Simulation summary

a-InGaZnO$_4$ at a low density of 5.53 g/cm³, In atom (bonded to 4 O; to 5 O without the defect; 2.88 Å from the defect) at an O vacancy (charge 0; the missing O was bonded to 3 In and 1 Zn; nearest metals In at 1.7 Å, Zn at 2.0 Å, In at 2.5 Å, In at 2.9 Å and In at 2.9 Å) | r²SCAN (remark: not checked against measurements; a learned potential made the glass; with the core hole its sign may differ) | initial-state ΔBE(In 1s) vs. the In mean in the defect-free film: 0.10 eV | initial-state In 1s core-level binding energy shift relative to the same atom in the defect-free structure: 0.02 eV